Relaxed structures from a DFT study of randomly placed Hf atoms on Al sites in RuAl (Pm-3m); 2.8 per 100 lattice sites, or 6% of the Al sites

They can include metastable forms, forms that only their symmetry keeps from distorting, and reference structures, such as a clean host or a free molecule. Many lattices were held, and may come from another functional. Learned potentials proposed many of the starting structures, and made any amorphous part.

A periodic cell (100 Al, 6 Hf and 106 Ru atoms), relaxed in PBEsol with the lattice free:
212
Lattice="-0.0031 -11.9733 5.9863 2.9879 -5.9878 -11.976 14.9553 2.9985 2.9955" pbc="T T T"
Al 4.474 -7.483 -10.495
Ru 2.936 -9.025 -9.033
Ru 6.009 -9.035 -9.024
Ru 8.936 -6.022 -9.028
Ru 12.02 -6.021 -9.029
Ru 2.935 -5.947 -9.032
Ru 6.013 -5.946 -9.03
Al 4.451 -13.493 -7.512
Al 4.444 -10.503 -7.514
Al 7.488 -10.509 -7.502
Hf 4.47 -7.488 -7.523
Al 7.47 -7.487 -7.5
Al 10.5 -7.474 -7.519
Al 13.474 -7.501 -7.488
Al 4.466 -4.467 -7.52
Al 7.487 -4.459 -7.504
Hf 10.491 -4.473 -7.501
Al 13.475 -4.489 -7.487
Al 16.429 -4.485 -7.5
Ru 2.976 -14.967 -5.998
Ru 5.965 -14.964 -6.004
Ru 2.977 -11.981 -5.989
Ru 5.92 -12.02 -6.038
Ru 9.02 -12.025 -6.041
Ru 11.972 -11.969 -5.997
Ru 2.94 -9.022 -5.953
Ru 5.956 -9.032 -6.008
Ru 9.035 -8.981 -6.047
Ru 11.967 -8.981 -5.991
Ru 14.954 -8.988 -5.991
Ru 2.977 -5.983 -5.99
Ru 8.981 -5.976 -5.992
Ru 12.01 -6.028 -5.956
Ru 14.953 -5.997 -5.994
Ru 5.97 -5.892 -5.995
Ru 3.007 -2.958 -6.024
Ru 5.975 -2.994 -5.986
Ru 12.022 -2.956 -5.95
Ru 14.953 -2.986 -5.989
Ru 8.941 -2.951 -5.947
Al 4.472 -16.446 -4.509
Al 7.464 -16.441 -4.514
Al 4.458 -13.483 -4.495
Al 7.434 -13.462 -4.497
Al 10.491 -13.456 -4.493
Al 13.493 -13.426 -4.496
Al 4.458 -10.5 -4.477
Hf 7.491 -10.546 -4.476
Al 10.49 -10.489 -4.489
Al 13.46 -10.472 -4.493
Al 16.446 -10.472 -4.496
Al 4.469 -7.485 -4.483
Al 10.487 -7.486 -4.477
Al 13.478 -7.503 -4.473
Al 16.432 -7.497 -4.491
Hf 7.471 -7.439 -4.46
Hf 1.468 -4.476 -4.47
Al 4.468 -4.461 -4.47
Al 7.482 -4.454 -4.454
Al 10.487 -4.474 -4.484
Al 13.46 -4.511 -4.495
Al 16.433 -4.501 -4.503
Al 10.496 -1.498 -4.493
Al 13.47 -1.473 -4.481
Al 16.425 -1.477 -4.495
Ru 2.971 -14.963 -3.002
Ru 5.968 -14.96 -2.999
Ru 14.948 -14.951 -2.994
Ru 17.932 -14.954 -2.993
Ru 8.937 -14.914 -3.037
Ru 12.019 -14.921 -3.034
Ru 2.975 -11.978 -2.991
Ru 11.973 -11.968 -2.991
Ru 14.956 -11.954 -2.999
Ru 2.979 -8.983 -2.986
Ru 11.967 -8.979 -2.988
Ru 14.955 -8.985 -2.989
Ru 11.967 -5.983 -2.99
Ru 14.953 -5.99 -2.988
Ru 5.975 -2.98 -2.979
Ru 8.983 -2.98 -2.983
Ru 11.975 -2.991 -2.993
Ru 14.911 -3.025 -3.026
Ru 5.925 -12.013 -2.948
Ru 9.02 -12.024 -2.943
Ru 5.916 -8.985 -2.926
Ru 9.039 -8.979 -2.922
Ru 3.017 -6.02 -2.946
Ru 5.933 -5.936 -2.937
Ru 9.025 -5.934 -2.94
Ru 3.014 -2.945 -2.948
Al 4.469 -13.469 -1.492
Al 7.46 -13.468 -1.479
Al 10.497 -13.476 -1.475
Al 13.476 -13.448 -1.498
Al 16.421 -13.441 -1.518
Al 1.482 -10.479 -1.494
Al 4.448 -10.49 -1.465
Al 7.477 -10.487 -1.477
Al 10.497 -10.488 -1.468
Al 13.458 -10.472 -1.496
Al 16.442 -10.471 -1.494
Al 1.484 -7.499 -1.483
Al 7.478 -7.471 -1.472
Al 10.499 -7.463 -1.468
Al 13.459 -7.481 -1.495
Al 16.426 -7.501 -1.474
Al 1.48 -4.487 -1.486
Al 4.471 -4.468 -1.463
Al 7.482 -4.474 -1.48
Al 10.496 -4.466 -1.472
Al 13.452 -4.5 -1.494
Al 16.428 -4.491 -1.478
Al 1.485 -1.479 -1.482
Al 4.484 -1.486 -1.474
Al 7.482 -1.497 -1.489
Al 10.488 -1.505 -1.492
Al 13.448 -1.49 -1.493
Al 4.467 -7.487 -1.445
Ru 2.969 -11.975 0.004
Ru 5.971 -11.966 0.006
Ru 8.974 -11.975 0.005
Ru 11.977 -11.971 0.005
Ru 14.948 -11.959 -0.001
Ru 2.973 -8.983 0.008
Ru 5.981 -8.982 0.007
Ru 8.977 -8.978 0.001
Ru 11.967 -8.97 -0.002
Ru 14.943 -8.977 0.003
Ru 2.972 -5.981 0.001
Ru 5.986 -5.984 0.001
Ru 8.981 -5.975 0.002
Ru 11.975 -5.977 0.006
Ru 14.946 -5.988 0.007
Ru 2.975 -2.997 0.002
Ru 5.985 -2.993 0.002
Ru 8.981 -2.99 0.003
Ru 11.979 -2.995 0.007
Ru 14.905 -3.028 0.049
Ru 2.987 0.006 -0.002
Ru 5.948 -0.034 0.04
Ru 9.022 -0.038 0.038
Ru 11.971 0.004 0
Ru 14.903 0.052 0.046
Al 1.482 -13.458 1.5
Al 4.469 -13.474 1.479
Al 7.456 -13.458 1.503
Al 1.483 -10.478 1.496
Al 4.463 -10.477 1.486
Al 7.479 -10.475 1.492
Al 10.484 -10.474 1.481
Al 16.436 -10.458 1.486
Al 13.44 -10.45 1.482
Al 1.482 -7.484 1.493
Al 4.463 -7.467 1.478
Al 7.484 -7.472 1.48
Al 10.49 -7.464 1.474
Al 13.458 -7.479 1.5
Al 1.48 -4.507 1.484
Al 4.5 -4.511 1.478
Al 7.483 -4.49 1.496
Al 10.475 -4.489 1.496
Al 13.446 -4.51 1.521
Al 4.465 -1.532 1.482
Al 7.485 -1.52 1.497
Al 10.51 -1.529 1.495
Al 13.446 -1.492 1.516
Al 10.503 1.504 1.492
Al 13.438 1.524 1.519
Ru 5.94 -8.939 2.946
Ru 9.022 -8.939 2.948
Ru 2.981 -11.972 2.992
Ru 5.933 -12.005 2.958
Ru 9.017 -12.009 2.957
Ru 11.964 -11.963 2.996
Ru 14.906 -11.916 2.962
Ru 2.978 -8.983 2.985
Ru 11.96 -8.97 2.991
Ru 14.946 -8.976 2.994
Ru 2.977 -5.989 2.985
Ru 5.988 -5.997 2.985
Ru 8.988 -5.991 2.981
Ru 11.963 -5.986 2.996
Ru 14.948 -5.989 3.001
Ru 5.983 -3.001 2.992
Ru 8.986 -2.997 2.989
Ru 11.965 -3.008 2.994
Ru 14.945 -2.997 2.991
Ru 11.963 -0.001 2.996
Ru 14.946 0.007 2.995
Al 1.483 -10.48 4.486
Al 4.476 -10.47 4.486
Hf 7.479 -10.475 4.482
Al 10.477 -10.471 4.491
Al 13.443 -10.451 4.492
Al 4.466 -7.483 4.467
Al 7.507 -7.495 4.463
Al 10.487 -7.468 4.488
Al 13.456 -7.482 4.488
Al 7.51 -4.506 4.459
Al 10.473 -4.491 4.488
Al 13.457 -4.491 4.487
Al 13.439 -1.516 4.469
Ru 11.964 -8.967 5.984
Ru 14.946 -8.973 5.987
Ru 5.948 -8.93 6.011
Ru 9.025 -8.936 6.018
Ru 11.972 -5.975 5.98
Ru 14.945 -5.989 5.979
Ru 14.939 -2.998 5.976
Al 7.486 -10.468 7.478
Al 13.455 -7.476 7.481

A periodic cell (100 Al, 6 Hf and 106 Ru atoms), relaxed in PBEsol with the lattice free:
212
Lattice="-2.9949 5.9902 -11.9643 2.9916 -11.9799 -5.9812 -14.964 -2.995 -0.0026" pbc="T T T"
Al -13.462 -7.489 -16.453
Al -10.497 -7.49 -16.47
Al -7.488 -7.489 -16.463
Al -4.49 -7.504 -16.468
Al -7.492 -4.473 -16.466
Al -4.481 -4.47 -16.473
Hf -1.495 -4.491 -16.452
Ru -11.97 -8.988 -14.967
Ru -9.033 -9.023 -15.008
Ru -11.968 -5.978 -14.966
Ru -9.033 -5.945 -15.008
Ru -5.953 -5.95 -15.002
Ru -14.962 -2.991 -14.959
Ru -11.977 -2.983 -14.959
Ru -8.988 -2.982 -14.964
Ru -5.996 -2.979 -14.967
Ru -3.034 -6.029 -14.92
Ru 0.043 -6.027 -14.921
Ru -14.919 -5.939 -14.927
Ru -3.029 -2.94 -14.925
Al -13.445 -10.488 -13.458
Al -10.494 -10.493 -13.463
Al -13.434 -7.466 -13.477
Al -10.488 -7.485 -13.468
Hf -7.506 -7.485 -13.479
Al -4.513 -7.508 -13.461
Al -1.479 -7.507 -13.465
Al -10.492 -4.471 -13.466
Al -7.507 -4.464 -13.488
Al -1.479 -4.46 -13.483
Al -4.509 -4.447 -13.482
Al -16.465 -1.504 -13.466
Al -13.472 -1.502 -13.464
Al -10.478 -1.497 -13.462
Al -7.488 -1.494 -13.465
Al -1.495 -1.48 -13.453
Al -7.485 1.496 -13.462
Al -4.487 1.494 -13.463
Al -13.451 -4.469 -13.449
Al -4.507 -1.48 -13.448
Ru -6.001 -9.079 -11.968
Ru -2.993 -9.052 -12.017
Ru -11.967 -8.984 -11.961
Ru 0.059 -9.035 -12.004
Ru -14.958 -5.986 -11.975
Ru -11.972 -5.988 -11.973
Ru -6 -5.897 -11.974
Ru -2.992 -5.929 -12.03
Ru 0.05 -5.938 -12.012
Ru -14.965 -2.993 -11.968
Ru -11.977 -2.987 -11.969
Ru -8.986 -2.99 -11.972
Ru -5.997 -2.985 -11.965
Ru -2.993 -2.992 -11.978
Ru -14.966 -0.011 -11.979
Ru -11.98 -0.004 -11.98
Ru -8.977 -0.002 -11.978
Ru -5.986 0.001 -11.969
Ru -2.993 0.001 -11.969
Ru -14.97 2.993 -11.978
Ru -11.98 3.001 -11.977
Ru -8.979 2.998 -11.978
Ru -5.981 2.995 -11.981
Ru -2.988 2.998 -11.98
Ru -9.029 -9.022 -11.926
Ru -9.023 -5.951 -11.939
Al -13.454 -7.468 -10.471
Al -10.494 -7.481 -10.458
Al -7.506 -7.483 -10.462
Hf -4.541 -7.487 -10.454
Hf -1.436 -7.484 -10.47
Al -13.467 -4.504 -10.487
Al -10.497 -4.505 -10.487
Al -7.505 -4.476 -10.469
Al -4.467 -4.473 -10.475
Al -1.483 -4.471 -10.468
Al -13.471 -1.5 -10.481
Al -10.48 -1.497 -10.501
Al -7.49 -1.497 -10.476
Al -4.477 -1.501 -10.486
Al -1.51 -1.518 -10.494
Al -16.462 1.498 -10.497
Al -13.491 1.489 -10.511
Al -10.482 1.515 -10.528
Al -7.467 1.494 -10.506
Al -4.469 1.515 -10.494
Al -1.507 1.495 -10.49
Al -4.484 4.483 -10.475
Al -13.462 -10.461 -10.446
Al -10.493 -10.489 -10.433
Al -7.505 -10.474 -10.413
Al -4.488 -10.504 -10.429
Ru -11.976 -11.986 -8.965
Ru -8.988 -11.985 -8.961
Ru -5.992 -11.988 -8.959
Ru -11.973 -8.971 -8.966
Ru -8.986 -8.972 -8.961
Ru -14.96 -5.985 -8.972
Ru -11.977 -5.987 -8.971
Ru -8.984 -5.989 -8.97
Ru -15 -3.043 -9.022
Ru -11.94 -3.034 -9.014
Ru -9.027 -3.03 -9.009
Ru -5.952 -3.032 -9.01
Ru -2.989 -2.993 -8.968
Ru -15.001 0.03 -9.023
Ru -11.946 0.034 -9.029
Ru -9.024 0.035 -9.028
Ru -5.942 0.032 -9.024
Ru -2.987 -0.012 -8.989
Ru -8.951 2.954 -9.023
Ru -5.982 2.99 -8.981
Ru -2.981 2.995 -8.982
Ru -6.032 -9.024 -8.91
Ru -2.992 -9.038 -8.904
Ru 0.053 -9.025 -8.913
Ru -6.036 -5.937 -8.926
Ru -2.991 -5.923 -8.913
Ru 0.046 -5.93 -8.921
Al -10.465 -13.482 -7.487
Al -13.448 -10.463 -7.472
Al -10.464 -10.462 -7.49
Al -7.508 -10.501 -7.451
Al -1.494 -10.511 -7.459
Al 1.521 -10.507 -7.463
Al -13.447 -7.464 -7.451
Al -10.481 -7.478 -7.471
Al -7.5 -7.481 -7.457
Al -4.505 -7.479 -7.455
Al -1.502 -7.46 -7.474
Al -13.467 -4.5 -7.476
Al -10.48 -4.518 -7.473
Al -7.51 -4.479 -7.452
Hf -13.472 -1.504 -7.478
Al -10.481 -1.499 -7.478
Hf -7.479 -1.498 -7.474
Al -4.482 -1.5 -7.474
Al -1.505 -1.515 -7.475
Al -10.504 1.493 -7.503
Al -7.485 1.466 -7.512
Al -4.459 1.479 -7.507
Al -1.484 1.468 -7.502
Al -4.505 -10.51 -7.444
Al -4.494 -4.475 -7.445
Al -1.482 -4.461 -7.444
Ru -8.992 -11.981 -5.98
Ru -5.996 -11.988 -5.973
Ru -2.995 -11.986 -5.977
Ru -0.029 -12.03 -6.021
Ru -11.924 -11.94 -6.019
Ru -11.968 -8.978 -5.977
Ru -8.987 -8.974 -5.982
Ru -5.995 -8.979 -5.981
Ru -2.993 -8.977 -5.986
Ru -0.03 -8.94 -6.024
Ru -11.969 -5.987 -5.969
Ru -8.983 -5.994 -5.971
Ru -5.994 -5.985 -5.974
Ru -2.993 -5.986 -5.977
Ru 0.006 -5.984 -5.975
Ru -2.994 -2.995 -5.97
Ru 0.006 -2.988 -5.967
Ru -2.987 -0.007 -5.979
Ru -15 -3.046 -5.945
Ru -11.932 -3.043 -5.937
Ru -9.025 -3.035 -5.932
Ru -5.953 -3.033 -5.925
Ru -15.002 0.028 -5.939
Ru -11.94 0.036 -5.939
Ru -9.024 0.035 -5.937
Ru -5.944 0.037 -5.939
Al -10.462 -10.462 -4.489
Al -7.507 -10.457 -4.508
Al -13.466 -7.488 -4.484
Al -10.476 -7.488 -4.484
Al -7.486 -7.483 -4.485
Al -4.494 -7.482 -4.489
Al -1.507 -7.47 -4.488
Al 1.503 -7.476 -4.487
Al -13.464 -4.508 -4.468
Al -7.489 -4.51 -4.468
Al -4.473 -4.513 -4.465
Al -1.494 -4.495 -4.482
Al -13.468 -1.505 -4.48
Al -10.481 -1.499 -4.453
Al -7.487 -1.498 -4.477
Al -4.475 -1.502 -4.468
Al -1.512 -1.519 -4.462
Al -4.454 1.495 -4.461
Al -1.492 1.475 -4.469
Al -10.474 -4.529 -4.443
Ru -11.97 -6.007 -2.988
Ru -8.977 -6 -2.982
Ru -5.987 -5.995 -2.987
Ru -2.993 -5.992 -2.985
Ru 0 -5.99 -2.991
Ru -14.956 -3.006 -2.992
Ru -11.974 -3 -2.987
Ru -8.975 -3.001 -2.985
Ru -5.994 -3.005 -2.996
Ru -2.993 -3.008 -2.986
Ru 0.002 -3.007 -2.992
Ru -5.983 -0.008 -2.986
Ru -2.987 -0.009 -2.981
Al -13.447 -4.517 -1.519
Al -10.477 -4.496 -1.5
Al -7.484 -4.496 -1.497
Al -10.481 -1.499 -1.495
Al -7.484 -1.498 -1.496
Al -4.505 -1.519 -1.514
Al -1.489 -1.516 -1.511
Ru -14.92 -3.04 -0.047

A periodic cell (100 Al, 6 Hf and 106 Ru atoms), relaxed in PBEsol with the lattice free:
212
Lattice="-0.0008 -5.9839 11.9573 -8.9773 8.9833 5.9831 -11.9762 -8.9877 -2.9944" pbc="T T T"
Al -13.474 -7.493 -1.491
Al -10.508 -7.511 -1.479
Ru -11.986 -8.993 0.001
Ru -14.978 -5.993 -0.001
Ru -11.986 -5.999 0.008
Ru -9.011 -6.033 0.04
Ru -5.94 -2.952 0.047
Ru -9.015 -2.955 0.05
Al -13.482 -7.479 1.476
Al -10.482 -7.491 1.488
Al -16.471 -4.494 1.489
Al -13.48 -4.493 1.492
Al -10.491 -4.492 1.506
Al -7.48 -4.488 1.501
Al -4.471 -4.491 1.504
Al -13.463 -1.512 1.496
Al -10.495 -1.477 1.513
Al -7.48 -1.48 1.513
Al -4.466 -1.478 1.516
Al -1.493 -1.497 1.498
Al -4.488 1.498 1.503
Ru -11.954 -8.952 2.937
Ru -8.983 -8.987 2.974
Ru -14.983 -5.993 2.976
Ru -11.985 -5.992 2.976
Ru -8.975 -5.988 2.975
Ru -5.985 -5.993 2.975
Ru -17.971 -2.997 2.982
Ru -14.977 -2.995 2.983
Ru -11.982 -2.989 2.983
Ru -8.976 -2.983 2.979
Ru -5.98 -2.987 2.977
Ru -2.984 -2.99 2.983
Ru -18.002 -0.053 3.033
Ru -14.93 -0.046 3.025
Ru -11.975 0.004 2.996
Ru -8.978 0.008 2.994
Ru -5.984 0.007 2.988
Ru -2.991 0.004 2.994
Ru -8.976 3 2.989
Ru -5.992 3.001 2.99
Al -10.492 -10.501 4.421
Al -10.47 -7.47 4.445
Al -13.494 -4.496 4.446
Al -10.478 -4.468 4.428
Al -7.465 -4.491 4.443
Al -4.489 -4.489 4.438
Hf -13.485 -10.496 4.468
Al -13.482 -7.481 4.469
Al -7.485 -7.486 4.469
Al -16.487 -4.476 4.458
Al -19.479 -1.524 4.502
Al -16.466 -1.517 4.496
Al -13.467 -1.516 4.49
Al -10.475 -1.494 4.477
Al -7.468 -1.493 4.466
Al -4.502 -1.495 4.467
Al -1.502 -1.498 4.474
Al -16.459 1.483 4.492
Al -13.46 1.502 4.483
Al -10.473 1.511 4.474
Al -7.468 1.519 4.466
Al -4.512 1.517 4.465
Al -13.425 4.493 4.523
Al -10.47 4.49 4.489
Al -7.487 4.494 4.485
Ru -9.022 -9.02 5.928
Ru -15.019 -5.95 5.933
Ru -11.944 -5.942 5.927
Ru -9.012 -5.936 5.928
Ru -5.947 -5.941 5.933
Ru -12.011 -3.035 5.94
Ru -8.934 -3.03 5.935
Ru -3.034 -3.035 5.927
Ru -12.004 0.037 5.943
Ru -8.936 0.044 5.936
Ru -3.04 0.04 5.934
Ru -11.945 -12.028 6.002
Ru -15.064 -8.985 5.973
Ru -11.898 -8.982 5.963
Ru -17.964 -3.001 5.973
Ru -14.971 -3 5.972
Ru -5.989 -2.994 5.969
Ru -17.96 -0.008 5.975
Ru -14.963 -0.005 5.979
Ru -5.991 0.003 5.973
Ru -14.924 2.956 6.024
Ru -11.958 2.991 5.988
Ru -8.975 2.998 5.979
Ru -5.993 3.006 5.972
Ru -11.956 5.992 5.994
Ru -8.981 5.983 5.983
Ru -8.983 8.971 5.99
Al -13.475 -10.492 7.476
Al -10.495 -10.499 7.469
Al -16.492 -7.473 7.49
Hf -13.484 -7.478 7.477
Hf -7.476 -7.469 7.46
Al -4.463 -7.464 7.453
Al -10.478 -7.446 7.468
Al -16.478 -4.483 7.469
Al -13.488 -4.496 7.471
Al -10.474 -4.474 7.473
Al -7.467 -4.49 7.476
Al -4.489 -4.487 7.472
Al -1.499 -4.5 7.47
Al -19.451 -1.504 7.454
Al -16.465 -1.504 7.469
Al -13.473 -1.499 7.472
Hf -10.466 -1.494 7.474
Al -7.476 -1.492 7.473
Al -4.515 -1.515 7.454
Al -16.459 1.478 7.484
Al -13.458 1.489 7.49
Al -10.466 1.504 7.473
Al -7.468 1.513 7.471
Al -4.519 1.511 7.455
Al -10.469 4.491 7.478
Al -7.485 4.492 7.476
Ru -11.984 -11.989 8.971
Ru -9.066 -11.989 8.977
Ru -15.012 -9.029 9.007
Ru -11.942 -9.025 9.004
Ru -9.066 -8.977 8.975
Ru -5.893 -8.974 8.972
Ru -17.963 -5.99 8.973
Ru -15.014 -5.952 9.01
Ru -2.99 -5.984 8.97
Ru -11.938 -5.941 9.01
Ru -9.009 -5.941 9.013
Ru -5.942 -5.948 9.01
Ru -17.964 -3.004 8.953
Ru -14.966 -2.999 8.965
Ru -12.004 -3.033 9
Ru -8.932 -3.029 9.013
Ru -5.988 -2.993 8.975
Ru -3.036 -3.033 9.011
Ru -14.96 -0.001 8.964
Ru -11.996 0.042 9.005
Ru -8.933 0.045 9.011
Ru -5.992 0.004 8.969
Ru -11.963 2.993 8.965
Ru -8.974 2.991 8.966
Ru -5.982 2.997 8.963
Ru -8.983 5.981 8.972
Al -19.464 -4.51 10.446
Al -16.462 -1.499 10.431
Al -13.444 -1.496 10.442
Al -10.474 4.476 10.447
Al -7.467 4.471 10.445
Al -13.477 -10.493 10.481
Al -10.501 -10.498 10.516
Hf -7.48 -10.473 10.48
Al -16.482 -7.505 10.464
Al -13.456 -7.507 10.455
Al -10.488 -7.468 10.495
Al -7.48 -7.471 10.475
Al -4.46 -7.469 10.483
Al -16.485 -4.475 10.471
Al -13.474 -4.497 10.483
Al -10.472 -4.467 10.514
Al -7.462 -4.491 10.504
Al -4.489 -4.489 10.508
Al -1.5 -4.505 10.479
Al -10.47 -1.497 10.472
Al -7.469 -1.494 10.483
Al -4.517 -1.508 10.482
Al -13.467 1.518 10.466
Al -10.471 1.514 10.474
Al -7.466 1.518 10.484
Ru -18.006 -6.039 11.917
Ru -14.937 -6.037 11.918
Ru -18.008 -2.965 11.917
Ru -14.929 -2.955 11.92
Ru -14.921 -0.03 11.916
Ru -8.948 5.942 11.906
Ru -14.976 -8.986 11.957
Ru -11.98 -8.982 11.967
Ru -11.977 -5.989 11.964
Ru -8.975 -5.983 11.973
Ru -5.978 -5.989 11.973
Ru -2.987 -5.984 11.969
Ru -11.965 -2.986 11.964
Ru -8.972 -2.984 11.973
Ru -5.99 -2.989 11.977
Ru -2.993 -2.99 11.969
Ru -11.958 0.007 11.954
Ru -8.981 0.002 11.957
Ru -5.991 0 11.966
Ru -11.967 3.007 11.955
Ru -8.98 2.996 11.957
Al -16.471 -7.5 13.45
Hf -16.466 -4.51 13.444
Al -13.449 -4.504 13.436
Al -16.465 -1.494 13.444
Al -13.429 -1.491 13.438
Al -7.504 1.48 13.44
Al -19.47 -4.536 13.455
Al -10.473 -4.486 13.457
Al -7.483 -4.485 13.46
Al -10.474 -1.491 13.455
Al -7.484 -1.488 13.456
Al -4.509 -1.507 13.475
Al -10.473 1.499 13.451
Ru -14.88 -2.989 14.949
Ru -11.963 -2.988 14.949
Ru -8.983 -0.001 14.95
Ru -8.985 2.987 14.945
Ru -11.96 0.007 14.952
Ru -5.996 0.002 14.955
Al -10.474 1.501 16.447
Al -7.501 1.485 16.445
